Simulation summary

Crystal & Space group & Theory & Total magnetic moment per atom [μB/atom] \\
\hline
GeLi₂S₄Zn & I4̄ & hybrid DFT (HSE06) & 0.00 \\
CdLuNi₄ & F4̄3m & DFT-PBE & 0.00 \\
ReTaTe₄ & Pmma & DFT-PBE & 0.00 \\
CdPRb & P6₃/mmc & HSEsol & 0.00 \\
Ni(OH)3 & C2 & r2SCAN+U+rVV10 & 0.00 \\
RbK3Cl4 & Pm-3m & hybrid DFT (HSE06) & 0.00 \\
titanyl chloride & Imm2 & r2SCAN+rVV10 & 0.00 \\
aluminum metaborate & I4₁md & DFT-PBE & 0.00 \\